First-principles data

## hcp Ru in P63/mmc, Ge migration by the vacancy mechanism, path: the lowest for long-range travel, on Ru's site, paired with a vacancy of Ru
RPBE results
remark: a rival form or path lies close; the same calculation in PBEsol missed its lab check
lowest eigenvalue of the saddle-point elastic dipole tensor relative to the orientation-averaged ground state (positive for lattice expansion): -1.2 eV
intermediate principal component of the activation elastic dipole, saddle point minus orientation-averaged ground state (positive if it expands the crystal): 2.4 eV
highest principal value of the activation elastic dipole tensor (saddle point minus orientation-averaged ground state, positive for expansion): 11.2 eV

## alpha-quartz SiO$_{2}$ in #154, Ir interstitial defect, net spin 1 μB at charge 0 and 0 μB at charge -1
HSE06 results
remark: such energies were too low in their lab check
vertical optical emission energy, conduction band to defect, charge 0 before capture: 1.27 eV
vertical photoionization energy for electron emission from charge state -1: 3.86 eV
photon energy of vertical emission on hole capture at charge -1, if radiative: 3.96 eV
optical ionization energy (vertical) for hole detrapping from charge 0: 6.56 eV